Mg3Ni6Si2 (space group Im-3m) was studied in r²SCAN (remark: metallic, and in good metals electrons carry most of the heat), where its bulk over shear modulus equals 1.49, its longitudinal sound speed equals 6.23 km/s, its transverse sound speed equals 3.71 km/s, its mean sound speed equals 4.10 km/s, its Debye temperature equals 515 K and its minimum lattice thermal conductivity equals 1.4 W/(m K).
CaPtAl4 (space group Cmcm) was studied in r²SCAN (remark: metallic, and in good metals electrons carry most of the heat), where its bulk over shear modulus equals 1.62, its longitudinal sound speed equals 5.51 km/s, its transverse sound speed equals 3.21 km/s, its mean sound speed equals 3.56 km/s, its Debye temperature equals 400 K and its minimum lattice thermal conductivity equals 0.94 W/(m K).
Within r²SCAN, Fe(IO3)3 (iron(III) iodate) (space group P63) is found to have a bulk over shear modulus of 1.86, a longitudinal sound speed of 3.43 km/s, a transverse sound speed of 1.92 km/s, a mean sound speed of 2.14 km/s, a Debye temperature of 258 K and a minimum lattice thermal conductivity of 0.66 W/(m K).
PrFe4P12 (space group Im-3) was studied in r²SCAN (remark: metallic, and in good metals electrons carry most of the heat), where its bulk over shear modulus equals 1.27, its longitudinal sound speed equals 8.09 km/s, its transverse sound speed equals 5.01 km/s, its mean sound speed equals 5.53 km/s, its Debye temperature equals 684 K and its minimum lattice thermal conductivity equals 1.7 W/(m K).
Zr2PdCu (space group Amm2) was studied in r²SCAN (remark: metallic, and in good metals electrons carry most of the heat), where its bulk over shear modulus equals 5.17, its longitudinal sound speed equals 4.63 km/s, its transverse sound speed equals 1.82 km/s, its mean sound speed equals 2.06 km/s, its Debye temperature equals 232 K and its minimum lattice thermal conductivity equals 0.66 W/(m K).
Hf9W4Se (space group P63/mmc) was studied in r²SCAN (remark: metallic, and in good metals electrons carry most of the heat), where its bulk over shear modulus equals 2.21, its longitudinal sound speed equals 4.00 km/s, its transverse sound speed equals 2.13 km/s, its mean sound speed equals 2.38 km/s, its Debye temperature equals 259 K and its minimum lattice thermal conductivity equals 0.62 W/(m K).
SmYbSe3 (space group Cmcm) was studied in r²SCAN+rVV10, where its bulk over shear modulus equals 2.57, its longitudinal sound speed equals 3.75 km/s, its transverse sound speed equals 1.89 km/s, its mean sound speed equals 2.12 km/s, its Debye temperature equals 214 K and its minimum lattice thermal conductivity equals 0.48 W/(m K).
ZrBe2 (space group P6/mmm) was studied in r²SCAN (remark: metallic, and in good metals electrons carry most of the heat), where its bulk over shear modulus equals 1.22, its longitudinal sound speed equals 7.61 km/s, its transverse sound speed equals 4.76 km/s, its mean sound speed equals 5.24 km/s, its Debye temperature equals 653 K and its minimum lattice thermal conductivity equals 1.7 W/(m K).
Ba6PtAu (space group P-31c) was studied in r²SCAN (remark: metallic, and in good metals electrons carry most of the heat), where its bulk over shear modulus equals 1.76, its longitudinal sound speed equals 2.22 km/s, its transverse sound speed equals 1.26 km/s, its mean sound speed equals 1.40 km/s, its Debye temperature equals 112 K and its minimum lattice thermal conductivity equals 0.19 W/(m K).
Within r²SCAN, Ta3CoN (space group P-1) (remark: metallic, and in good metals electrons carry most of the heat) is found to have a bulk over shear modulus of 2.32, a longitudinal sound speed of 5.19 km/s, a transverse sound speed of 2.72 km/s, a mean sound speed of 3.04 km/s, a Debye temperature of 379 K and a minimum lattice thermal conductivity of 1.0 W/(m K).
ErPdSn (space group Pnma) was studied in r²SCAN (remark: metallic, and in good metals electrons carry most of the heat), where its bulk over shear modulus equals 2.58, its longitudinal sound speed equals 3.96 km/s, its transverse sound speed equals 2.00 km/s, its mean sound speed equals 2.24 km/s, its Debye temperature equals 240 K and its minimum lattice thermal conductivity equals 0.57 W/(m K).
Within r²SCAN, Cu2CdGeSe4 (copper cadmium germanium selenide) (space group Pc) is found to have a bulk over shear modulus of 2.56, a longitudinal sound speed of 4.11 km/s, a transverse sound speed of 2.08 km/s, a mean sound speed of 2.33 km/s, a Debye temperature of 244 K and a minimum lattice thermal conductivity of 0.57 W/(m K).